Calculations on F on O's site in amorphous In-Ga-Zn oxide (In:Ga:Zn = 4:1:1) (at an O site originally bonded to In at 2.05 Å, In at 2.18 Å, In at 2.26 Å, In at 2.46 Å) with DD-PBE0 (remark: a learned potential made the glass; not checked against measurements; one site in one model) yield a reaction energy of filling the O vacancy (negative if favourable) (from ½F2, charge +2 when empty and +1 when filled, Fermi level at the conduction band minimum) of -3.88 eV.

Calculations on the band of the wag of SnH2 bonded to Ge (one mode per cell) at the reacting site after the step SnH4(g) → SnH3* + H* (at neighbouring atoms of two dimers in one row (bare Si and bare Ge)) on clean Si(001)-2×1 (2.4 nm² cell) with r²SCAN+rVV10 (remark: the product may have lower forms) yield a harmonic wavenumber of 440 cm-1 and a harmonic wavenumber with D in place of H of 315 cm-1.

Calculations on an O atom (bonded to 2 In and 1 Zn; 2.78 Å from the defect) at an O vacancy holding two H (charge 0; as two H on metals; the missing O was bonded to 1 In and 2 Ga; nearest metals Ga at 2.0 Å, Ga at 2.2 Å, In at 2.7 Å, In at 3.4 Å and In at 3.6 Å) in amorphous phase of In-Ga-Zn-O with 3:1:1 cation stoichiometry with DFT-r2SCAN (remark: not checked against measurements; a learned potential made the glass; with the core hole its sign may differ) yield an initial-state O 1s binding-energy shift (relative to its element's mean in the defect-free film) of -0.20 eV and an initial-state O 1s binding-energy shift (relative to the same atom without the defect) of 0.04 eV.

With optB88-vdW//rev-vdW-DF2, we obtain for MoBr4* + H* ⟶ MoBr3* + HBr* over the Si-terminated tetragonal-phase MoSi2(112) slab precovered with 7.3 H atoms per nm² (1.24 nm² cell) (remark: the same calculation in rev-vdW-DF2 missed its lab check on clean surfaces' barriers; the layer rearranges into a higher form than its reference, and a lower one may exist; only an estimate, as no saddle converged; the clean surface's value is doubtful) an energy of the transition state less that on the clean surface, both relative to the gas of 1.78 eV.

With ωB97M-V//r²SCAN+rVV10, we obtain for the reaction O-H* + CrO2Cl2 → O-CrO2Cl* + HCl (first ligand exchange) on α-cristobalite SiO2(101) with 4.9 single silanols per nm² (1.63 nm² cell) (remark: not checked against measurements) an adsorption energy before reaction (negative if bound) of -0.41 eV, a reaction energy (from the separated reactants to the separated products) of -0.01 eV, a reaction energy (from the separated reactants to the adsorbed products, before desorption) of -0.24 eV and a desorption energy of the gaseous product of 0.23 eV.

Calculations on a C atom (bonded to 2 H, O and C) of intact adsorbed EtOH on bare bixbyite In2O3(111) (coverage 0.56 per nm²) with r²SCAN on r²SCAN+rVV10 geometries yield a Bader charge of C (ground state) of 0.50 e, a Bader charge of C (with the core hole, counting its charge) of -0.58 e and an adsorbate's gain of Bader electrons with the core hole (which overstates the charge transfer) of 0.15.

Calculations on the aqueous conversion of [Cu(C5H7O2)2(H2O)2] (octahedral, doublet, ligand bound by 4 carbonyl O) to [Cu(C5H7O2)2] (square planar, doublet, ligand bound by 4 carbonyl O) (balanced by liquid water; ligand, in any protonation state: acetylacetonate) with LC-ωPBE-D3(BJ)/SMD//B3LYP-D4 with no outer waters (remark: not checked against measurements) yield a standard Gibbs energy change at 25 °C of -14.7 kJ/mol.

With r²SCAN ΔSCF on r²SCAN+rVV10 geometries, we obtain for a C atom (in C4H10AlO; bonded to 3 H and C; 0.6 Å above the adsorbate-free surface's top heavy atom) of the adsorbed product of the step O-H* + AlMe2(OiPr) → O-AlMe(OiPr)* + CH4 on chlorinated α-Al2O3(0001), with 5.1 terminal Cl and 5.1 bridging OH per nm² (coverage 0.73 per nm²) (remark: not checked against measurements; the product may have lower forms) a core-level C 1s binding-energy shift (relative to C bonded to 3 H and C in gaseous AlMe2(OiPr)) of 0.79 eV, an initial-state part of the C 1s shift (relative to C bonded to 3 H and C in gaseous AlMe2(OiPr)) of 1.89 eV and a final-state (screening) part of the C 1s shift (relative to C bonded to 3 H and C in gaseous AlMe2(OiPr)) of -1.10 eV.

With r²SCAN ΔSCF, we obtain for the F_O–Si_Hf pair in zircon-type HfSiO4 (charge +1, atom: O with 2 Si at 1.67 to 1.70 Å and 1 Hf at 2.20 Å, 1.7 Å from the defect) (remark: such values missed their lab check) a core-level O 1s binding-energy shift (relative to the perfect crystal) of 1.78 eV, an initial-state part of the O 1s shift (relative to the perfect crystal) of 1.41 eV and a final-state (screening) part of the O 1s shift (relative to the perfect crystal) of 0.37 eV.

Calculations on an N dangling bond (backed by two Si and one Ga) with added F near the interface of Si3N4 on the polar faces of Al0.25Ga0.75N (1.4 Å into the amorphous Si3N4 from interface 1, the metal face, (0001), of Al0.25Ga0.75N against Si3N4) with HISS (remark: one site in one model; the carrier is trapped on other atoms nearby; the site was built around H, so may be tight; a lower structure may be missing; a nearby site is lower; a lower state of another sort isn't counted; not checked against measurements) yield a binding energy (positive if bound) relative to a free F atom (charge 0 before and after) of 1.47 eV.

With DFT-HSE06, we obtain for the F_O–S_O pair in m-HfO2 (charge 0, spin 1/2, on the O site with 3 Hf at a mean 2.08 Å and the O site with 3 Hf at a mean 2.08 Å, about C1 symmetry, nucleus: Hf with 7 O at 2.04 to 2.27 Å, 5.61 Å from the atom with the most spin) (remark: this charge is never the stable one) a net spin on the atom (in its Voronoi cell) of 0.005 electrons and a net d spin on the atom (in its PAW sphere) of 0.005 electrons.

With LAK ΔSCF on r²SCAN geometries, we obtain for a Ti atom (bonded to 3 O at 1.92 to 2.19 Å and 3 N at 2.12 to 2.25 Å; bonded to the added O; 0.4 Å outside the electrode's outer plane) at O on N's site (0.3 Å into the electrode from the electrode's outer plane) in a stack of monoclinic HfO2(010) between TiN(001) electrodes with 7.5 more O per nm² (remark: atoms' shifts narrowly missed their lab check; one small model of the interface) a core-level Ti 2p3/2 binding energy (from the Fermi level, calibrated to one measured line) of 456.23 eV and a core-level Ti 2p binding-energy shift (relative to the mean line inside the electrode without the defect) of 1.21 eV.

Calculations on an O atom (bonded to 2 In and 1 Zn at 2.03 to 2.11 Å) in amorphous indium-zinc oxide (2:1 In:Zn) (defect-free, quenched sample 3) with LAK on r²SCAN geometries (remark: such values missed their lab check; a learned potential made the glass) yield a quadrupole coupling C_Q of ¹⁷O of 4.92 MHz.

Calculations on PF2O* → PFO* + F* on Pt(111) with rev-vdW-DF2 (remark: this method missed its lab check) yield an activation barrier from the adsorbed reactant of 1.62 eV.

Calculations on AlAs (F-43m) with Zn on 1.56% of the Al sites (3.4×10²⁰ cm⁻³) (periodic array of neutral dopants, at the undoped r2SCAN lattice, no spin-orbit coupling) with LAK on r²SCAN geometries (remark: not checked against measurements) yield a shift of the valence band edge on doping (aligned at the host's cores) of 0.088 eV, a spectral weight kept by the valence band edge of 85 %, a share of the valence band edge on Zn of 3.5 %, a shift of the conduction band edge on doping (aligned at the host's cores) of 0.031 eV, a spectral weight kept by the conduction band edge of 99 % and a share of the conduction band edge on Zn of 0.5 %.

With DFT-PBEsol, we obtain for interstitial Al in 4H-SiC (P63mc) (4H polytype, charge +1) (remark: from a small supercell, whose images affect the defect strongly) a distance from Al to Si (the 6th nearest Si) of 2.49 Å and a stretching force constant between Al and Si (the 6th nearest Si) of 6.4 eV/Å².

With LAK on r²SCAN geometries, we obtain for an O atom (bonded to 1 In and 2 Ga at 1.86 to 2.22 Å) in amorphous In-Ga oxide (In:Ga = 2:1) (defect-free, quenched sample 8) (remark: such values missed their lab check; a learned potential made the glass) a quadrupole coupling C_Q of ¹⁷O of 4.54 MHz.

Calculations on an N atom (bonded to 2 C and Si, and to Zr of the surface) of intact adsorbed SiH2(NEt2)2 on clean monoclinic ZrO2(-111) surface (coverage 0.75 per nm²) with PBEsol ΔSCF on r²SCAN+rVV10 geometries (remark: not checked against measurements) yield a core-level N 1s binding-energy shift (relative to N bonded to 2 C and Si in gaseous SiH2(NEt2)2) of -0.01 eV.

Calculations on a Ga atom (bonded to 4 O; 2.78 Å from the defect) at an O vacancy holding two H (charge +2; as one H on metal and a hydroxyl; the missing O was bonded to 2 Ga and 1 Zn; nearest metals Ga at 1.6 Å, Zn at 2.7 Å, Ga at 2.8 Å, Ga at 2.8 Å and Ga at 3.1 Å) in amorphous phase of In-Ga-Zn-O with 1:2:1 cation stoichiometry with DFT-r2SCAN (remark: not checked against measurements; a learned potential made the glass; without the cell's charged background, about 0.2 eV higher per unit of positive charge; with the core hole its sign may differ) yield an initial-state Ga 1s binding-energy shift (relative to its element's mean in the defect-free film) of 0.21 eV and an initial-state Ga 1s binding-energy shift (relative to the same atom without the defect) of 0.13 eV.

With DFT-HSE06, we obtain for the point defect Gd_Mg in Mg3CdTe4 (magnesium cadmium telluride) (No. 215) (an ordered alloy) (remark: this method missed its lab check) a lowest stable charge of -1 e.

Calculations on an O vacancy (charge +1; spin moment 1 μB; 2.8 Å into the amorphous ZrO2 from the interface; nearest its centre are O at 1.6 Å, O at 1.6 Å and Zr at 1.6 Å) in a stack of non-crystalline ZrO2 layer over a non-crystalline SiO2 underlayer with PBEsol on HSE06 geometries (remark: atoms' shifts narrowly missed their lab check; one small model of the interface; includes a wider rearrangement of the stack; atoms move off their sites) yield an initial-state O 1s binding-energy shift caused by the defect (one atom 1.6 Å from the defect's centre, the lower in value of 2 sorts there) of -0.04 eV, an initial-state O 1s binding-energy shift caused by the defect (one atom 1.6 Å from the defect's centre, the higher in value of 2 sorts there) of 0.26 eV, an initial-state Zr 3d binding-energy shift caused by the defect (one atom 1.6 Å from the defect's centre) of -0.06 eV, an initial-state Zr 3d binding-energy shift caused by the defect (one atom 2.3 Å from the defect's centre) of -0.15 eV, an initial-state O 1s binding-energy shift caused by the defect (one atom 2.3 Å from the defect's centre) of 0.47 eV and an initial-state O 1s binding-energy shift caused by the defect (one atom 2.5 Å from the defect's centre) of 0.25 eV.

Calculations on the intermediate in the aqueous oxidation of the Si-As bond of SiF3-AsH2 (a cluster model of arsenic-doped silicon) by peracetic acid (3 further explicit waters, etchant at 1 mol/L, multistep oxidation; at this point: adduct) with ωB97M-V/SMD//B3LYP-D4 yield a Si-As Wiberg bond order (bond to the leaving group) of 0.88, an intrinsic atomic orbital charge on the central Si of 1.71 e, an intrinsic atomic orbital charge on the leaving As of -0.14 e and a Si-O Wiberg bond order (new bond) of 0.49.

With DFT-r2SCAN, we obtain for cleavage on the (101) plane of NbAl3 (I4/mmm) (D022 structure, cut between atomic planes 0.87 Å apart, with Al outermost on both sides) (remark: r2SCAN probably overstates the clean faces' magnetism) a largest atomic magnetic moment (at a rigid opening of 2.6 Å) of 0.62 μB, a largest atomic magnetic moment (at a rigid opening of 3.6 Å) of 0.70 μB and a largest atomic magnetic moment (rigidly separated, far apart) of 0.69 μB.

With DFT-r2SCAN, we obtain for the Mg_Ti–N_O pair in anatase (TiO2) (charge 0, C1 symmetry) a bond length N-O (at the defect) of 1.372 Å and a net spin moment of 1 μB.

With rev-vdW-DF2 + harmonic transition-state theory, we obtain for outward diffusion of F at the Si-terminated TaSi2(10-12) surface (the most weakly bound atom of an adsorbed layer of 9.8 F atoms/nm² (10 per cell), with the others left on the surface, from its most stable site up to 2.15 Å deep to that on the surface) (remark: not checked against measurements; the layer reconstructs the surface, and other reconstructions may be lower; metastable, as a structure with a displaced host atom lies over 1 eV lower; the saddle leads to a state with another adatom moved) a log10 of the rate constant in s⁻¹ (200 °C) of 10.8, a log10 of the rate constant in s⁻¹ (300 °C) of 11.1 and a log10 of the rate constant in s⁻¹ (400 °C) of 11.4.

With DFT-PBEsol, we obtain for N on S's site next to a vacancy of S in zinc-blende ZnS (F-43m) (in the lowest form on its migration path) (remark: not checked against measurements) a relaxation volume (charge +1, Fermi level at the valence band top) of -1.2 Å³ and a relaxation volume (charge +1, Fermi level at the conduction band bottom) of 7.6 Å³.

With r²SCAN with a full core hole, we obtain for an O atom (neighbours Zn at 1.87 Å (which has 4 O), Zn at 1.91 Å (4 O), Zn at 1.93 Å (4 O)) in amorphous gallium-zinc oxide (1:5 Ga:Zn) (defect-free, quenched sample 2, 1 eV broadening, energy scale calibrated to ZnO's measured peak) (remark: not checked against measurements; a learned potential made the glass) a peak cross-section of the O K-edge absorption (1st of 3 peaks) of 0.77 Mb, a peak cross-section of the O K-edge absorption (2nd of 3 peaks) of 1.09 Mb and a peak cross-section of the O K-edge absorption (3rd of 3 peaks) of 0.47 Mb.

Calculations on the gas-phase protolysis Pt(CH3O)2F4 + CH3OH → Pt(CH3O)3F3 + HF with transition-state theory with Eckart tunneling on PW6B95-D3(BJ)//ωB97X-D3(BJ) (remark: the same calculation in ωB97M-V missed its lab check on rates; strong spin-orbit coupling is left out) yield a log10 of the rate constant in cm³ molecule⁻¹ s⁻¹ (100 °C, high-pressure limit) of -21.6, a log10 of the rate constant in cm³ molecule⁻¹ s⁻¹ (200 °C, high-pressure limit) of -19.9, a log10 of the rate constant in cm³ molecule⁻¹ s⁻¹ (300 °C, high-pressure limit) of -18.8 and a log10 of the rate constant in cm³ molecule⁻¹ s⁻¹ (400 °C, high-pressure limit) of -17.9.

With DFT-r2SCAN, we obtain for Cr at the Cu(111)‖3C-SiC(111) coincidence interface, SiC being Si-terminated (substituting for Cu 1.0 Å from the interface plane, one solute atom per 0.72 nm², matched at 13:9 surface cells, rotated by 13.9°, SiC strained by -1.4% and -1.4%) (remark: not checked against measurements; an idealized interface, with no sites tried inside the SiC) a segregation energy from a substitutional site in bulk Cu (negative if bound) of -0.51 eV.

Calculations on the formation of Ru(CH2CHCHCH2)(CO)2* and CO* from Ru(CH2CHCHCH2)(CO)3* on ruthenium (0001) precovered with CH2CHCHCH2 at an areal density of 1.9 × 10¹⁴ cm⁻² (1.59 nm² cell) with rev-vdW-DF2 (remark: this method missed its lab check on clean surfaces' barriers; a ligand is bound by another atom than usual) yield an activation barrier from the adsorbed reactant of 0.52 eV.

With PBEsol at r²SCAN's lattice, we obtain for the Ga_Zn–N_O pair in ZnO (zinc oxide) (charge 0, Cs symmetry) a bond length N-Ga (at the defect) of 1.849 Å.

Calculations on wurtzite AlN with Ca on 8.33% of the cation sites and Hf on 8.33% of the cation sites ((0001) film at +3% biaxial strain, one quasi-random Al40Ca4Hf4N48 cell, uniform polarization reversal through the layered hexagonal structure) with HSE06 on r²SCAN+rVV10 geometries yield a computed band gap (at the transition state) of 3.00 eV.